DFT results

[derived from HSE06, and from the study of a defect (r²SCAN+rVV10, against HSE06's band edges)] Mg₂HgTe₃ (Pnnm), Li-for-Mg substitution (Li(Mg)): energy separation between the dopant's acceptor level and the closer band edge = 0.41 eV
[derived from HSE06, and from the study of a defect (r²SCAN, against HSE06's band edges, with one trapped carrier's self-interaction removed)] Sr₁₂Al₁₄O₃₂Te (I-4), Be-for-Al substitution (Be(Al)): energy separation between the dopant's acceptor level and the closer band edge = 1.17 eV
[derived from HSE06, and from the study of a defect (r²SCAN, against HSE06's band edges, with one trapped carrier's self-interaction removed)] RbSc(CO₃)₂ (R-3), B-for-C substitution (B(C)): energy separation between the dopant's acceptor level and the closer band edge = 1.87 eV
[derived from HSE06, and from the study of a defect (r²SCAN+rVV10, against HSE06's band edges)] BiAs3O6 (P21), Ge on As's site: energy separation between the dopant's acceptor level and the closer band edge = 1.86 eV
[derived from HSE06, and from the study of a defect (r²SCAN, against HSE06's band edges, with one trapped carrier's self-interaction removed)] rutile GeO₂, Ga-for-Ge substitution (Ga(Ge)): energy separation between the dopant's acceptor level and the closer band edge = 0.66 eV
[derived from HSE06, and from the study of a defect (r²SCAN+rVV10, against HSE06's band edges, with one trapped carrier's self-interaction removed)] Mg₂CdTe₃ (Pnnm), Li-for-Mg substitution (Li(Mg)): energy separation between the dopant's acceptor level and the closer band edge = 0.63 eV
[derived from HSE06, and from the study of a defect (r²SCAN+rVV10, against HSE06's band edges, with one trapped carrier's self-interaction removed)] MgSb₂S₄ (C2/m), Sn-for-Sb substitution (Sn(Sb)): energy separation between the dopant's acceptor level and the closer band edge = 0.79 eV
[derived from HSE06, and from the study of a defect (r²SCAN, against HSE06's band edges, with one trapped carrier's self-interaction removed)] 24R-SiC (R3m), B on Si's site: energy separation between the dopant's acceptor level and the closer band edge = 0.40 eV
[derived from HSE06, and from the study of a defect (r²SCAN, against HSE06's band edges)] CuGaSiTe₄ (I-4), Sb-for-Te substitution (Sb(Te)): energy separation between the dopant's acceptor level and the closer band edge = 0.49 eV
[derived from HSE06, and from the study of a defect (r²SCAN, against HSE06's band edges)] Ra2MgH2S2 (I4/mmm), K on Ra's site: energy separation between the dopant's acceptor level and the closer band edge = 1.76 eV
[derived from HSE06, and from the study of a defect (r²SCAN, against HSE06's band edges)] Zn₂PCl (I-42d), Li-for-Zn substitution (Li(Zn)): energy separation between the dopant's acceptor level and the closer band edge = 1.22 eV
[derived from HSE06, and from the study of a defect (r²SCAN, against HSE06's band edges, with one trapped carrier's self-interaction removed)] KSr₂Y₂Ge₂O₈(AsO₄) (Ibca), Ga-for-Ge substitution (Ga(Ge)): energy separation between the dopant's acceptor level and the closer band edge = 1.61 eV
[derived from HSE06, and from the study of a defect (r²SCAN, against HSE06's band edges, with one trapped carrier's self-interaction removed)] wurtzite ZnO (P63mc), Li on Zn's site: energy separation between the dopant's acceptor level and the closer band edge = 0.36 eV
[derived from HSE06, and from the study of a defect (r²SCAN, against HSE06's band edges)] Ba3Ca4H12Cl2 (P-6), Na on Ca's site: energy separation between the dopant's acceptor level and the closer band edge = 1.71 eV
[derived from HSE06, and from the study of a defect (r²SCAN+rVV10, against HSE06's band edges, with one trapped carrier's self-interaction removed)] ordered Cd₀.₂₅Zn₀.₇₅O (Pmn2₁), Li-for-Zn substitution (Li(Zn)): energy separation between the dopant's acceptor level and the closer band edge = 0.21 eV
[derived from HSE06, and from the study of a defect (r²SCAN+rVV10, against HSE06's band edges, with one trapped carrier's self-interaction removed)] Cd₂Zn₂PSe₂Br (Pc), Li-for-Zn substitution (Li(Zn)): energy separation between the dopant's acceptor level and the closer band edge = 0.88 eV
[derived from HSE06, and from the study of a defect (r²SCAN, against HSE06's band edges)] AgAlO2 (Pna21), Be on Al's site: energy separation between the dopant's acceptor level and the closer band edge = 1.17 eV
[derived from HSE06 and from a hydrogen-like model (on r²SCAN's band mass)] MgBeSi₂As₄ (I-4), B-for-Si substitution (B(Si)): energy separation between the dopant's acceptor level and the closer band edge = 0.07 eV
[derived from HSE06, and from the study of a defect (r²SCAN+rVV10, against HSE06's band edges, with one trapped carrier's self-interaction removed)] CsSbS₂ (C2/c), Sn-for-Sb substitution (Sn(Sb)): energy separation between the dopant's acceptor level and the closer band edge = 1.23 eV
[derived from HSE06, and from the study of a defect (r²SCAN, against HSE06's band edges)] Sr₁₀PbBi₄HfO₂₄ (P-1), Na-for-Sr substitution (Na(Sr)): energy separation between the dopant's acceptor level and the closer band edge = 1.04 eV
[derived from HSE06, and from the study of a defect (r²SCAN, against HSE06's band edges)] MgC₂ (P4₂/mnm), Na-for-Mg substitution (Na(Mg)): energy separation between the dopant's acceptor level and the closer band edge = 0.80 eV
[derived from HSE06, and from the study of a defect (r²SCAN, against HSE06's band edges, with one trapped carrier's self-interaction removed)] SrBi₂O₆ (P-31m), Sn-for-Bi substitution (Sn(Bi)): energy separation between the dopant's acceptor level and the closer band edge = 1.31 eV
[derived from HSE06, and from the study of a defect (r²SCAN+rVV10, against HSE06's band edges, with one trapped carrier's self-interaction removed)] K₃NaZn₁₂O₁₄ (Pm), Li-for-Zn substitution (Li(Zn)): energy separation between the dopant's acceptor level and the closer band edge = 0.56 eV
[derived from HSE06, and from the study of a defect (r²SCAN, against HSE06's band edges)] LiMg₁₅Al₂Te₁₈ (P-1), Na-for-Mg substitution (Na(Mg)): energy separation between the dopant's acceptor level and the closer band edge = 1.05 eV
[derived from HSE06, and from the study of a defect (r²SCAN, against HSE06's band edges)] YBi₃O₆ (R-3), Pb-for-Bi substitution (Pb(Bi)): energy separation between the dopant's acceptor level and the closer band edge = 1.05 eV
[derived from HSE06, and from the study of a defect (r²SCAN, against HSE06's band edges, with one trapped carrier's self-interaction removed)] NaZn₂AlO₄ (Pmn2₁), Li-for-Zn substitution (Li(Zn)): energy separation between the dopant's acceptor level and the closer band edge = 1.35 eV
[derived from HSE06, and from the study of a defect (r²SCAN, against HSE06's band edges)] La3VO7 (Pnma), Ca on La's site: energy separation between the dopant's acceptor level and the closer band edge = 1.04 eV
[derived from HSE06, and from the study of a defect (r²SCAN+rVV10, against HSE06's band edges, with one trapped carrier's self-interaction removed)] Be3Rh2I12 (P622), Li on Be's site: energy separation between the dopant's acceptor level and the closer band edge = 1.12 eV
[derived from HSE06, and from the study of a defect (r²SCAN, against HSE06's band edges, with one trapped carrier's self-interaction removed)] ZnAlON (P2₁/c), Be-for-Al substitution (Be(Al)): energy separation between the dopant's acceptor level and the closer band edge = 1.60 eV
[derived from HSE06, and from the study of a defect (r²SCAN, against HSE06's band edges, with one trapped carrier's self-interaction removed)] Mg₃B₂N₄ (Ccce), Li-for-Mg substitution (Li(Mg)): energy separation between the dopant's acceptor level and the closer band edge = 1.45 eV
[derived from HSE06, and from the study of a defect (r²SCAN+rVV10, against HSE06's band edges)] CdAsSe₂Br (C2/m), Ge-for-As substitution (Ge(As)): energy separation between the dopant's acceptor level and the closer band edge = 0.40 eV
[derived from HSE06, and from the study of a defect (r²SCAN, against HSE06's band edges, with one trapped carrier's self-interaction removed)] RbGaO₂ (I-42d), Zn-for-Ga substitution (Zn(Ga)): energy separation between the dopant's acceptor level and the closer band edge = 1.91 eV